{"compound": "CuHg₂AlTe₄", "space_group": "Pmn2₁, No. 31", "system": "substitutional Si impurity at the Al site (Si_Al), optimal growth conditions for forming the defect", "method": "r2SCAN+rVV10 with HSE06 band edges", "charge-state +1 formation energy (E_F at the VB maximum) [eV]": 0.04, "charge-state -1 formation energy (E_F at the VB maximum) [eV]": 1.81, "charge-state -2 formation energy (E_F at the VB maximum) [eV]": 3.48}
{"compound": "Tl₃BSe₃", "space_group": "P2₁/m, No. 11", "system": "Tl self-interstitial (Tlᵢ), optimal growth conditions for forming the defect", "method": "r2SCAN+rVV10 with HSE06 band edges", "charge-state +1 formation energy (E_F at the VB maximum) [eV]": 0.81, "charge-state 0 formation energy (E_F at the VB maximum) [eV]": 1.78}
{"compound": "GeSi3O8", "space_group": "P3221", "system": "P on Si's site, site 3a at 0.73 0 2/3, in the growth that favours it most", "method": "r2SCAN with HSE06 band edges", "charge-state +1 formation energy (E_F at the VB maximum) [eV]": -3.51, "charge-state 0 formation energy (E_F at the VB maximum) [eV]": 1.97, "charge-state -1 formation energy (E_F at the VB maximum) [eV]": 6.83}
{"compound": "alpha-AgSbS₂", "space_group": "C2/c, No. 15", "system": "vacancy on the Ag sublattice (V_Ag), 4e site, x = 0, y = 0.49, z = 0.25, in the growth limit that most favours the defect", "method": "r2SCAN with HSE06 band edges", "charge-state +1 formation energy (E_F at the VB maximum) [eV]": 0.85, "charge-state -1 formation energy (E_F at the VB maximum) [eV]": 1.22}